First-principles data

compound & symmetry & case & theory & remark & result & experiment \\
\hline
LiCoPbO₄ & Imma & - & PBE+U & - & maximum spin magnetic moment on a single atom 0.000 Bohr magnetons & - \\
PdTeSe & P2₁/c & ε_[001] = +0.8%, uniaxial & SevenNet-0 (machine-learned potential) & doubtful: this method may have relaxed the cell to another structure than the given one & volume 22.8 Å^3/atom & - \\
CuIr & P4/mmm & - & SevenNet-l3i5 (machine-learned potential) & - & softest optical mode frequency at q = 0 (negative if unstable) 99.45 cm-1 & - \\
ZrSe₂ & - & nanosheet, +2.4% uniaxial strain along the shortest lattice vector, other dimensions fixed & GFN1-xTB (tight binding) & without LO-TO splitting & top zone-centre optical mode 200 cm-1 & - \\
WMo₃N₄ & C2/m & +2.4% (100) biaxial strain & rSCAN & - & calculated E_gap 0.00 eV & - \\
PdCoOS & R3m & +1% (11-20) biaxial strain & PET-MAD-S 1.6 (machine-learned potential) & - & strain energy Es 2.833 meV/atom; avg. in-plane stress (+ = tension) 3.523 GPa & - \\
Cu₄Ag₂GaSn & Amm2 & - & PBEsol & - & density of states N(E) averaged over approximately EF ± 0.2 eV 0.262 states/eV per atom & - \\
FeSeS & Pmn2₁ & +1.2% (100) biaxial strain & PBEsol & - & d_max from S to its first coordination shell 2.445 Å; strain along the (100) plane normal -0.668 % & - \\
Zn₂SSe & R3m & ε_[0001] = -0.8%, uniaxial & PBE & - & strain energy Es 0.522 meV/atom; uniaxial stress (tension positive) -0.940 GPa & - \\
Mn₂FePd₃ & Cmmm & under +3.6% shear between [100] and [001] & LDA & - & mean NN distance 2.578 Å; minimum first-shell coordination distance d_min of Fe 2.578 Å & - \\
GeCSi₆ & Cm & - & GFN1-xTB (tight binding) & - & volume 19.2 Å^3/atom & - \\
rock-salt AgCl & Fm-3m & +2% biaxial strain in the (001) plane & GW (G0W0@LDA) & - & calculated E_gap 2.27 eV & unstrained AgCl (Fm-3m): band gap 3.2 eV (indirect) \\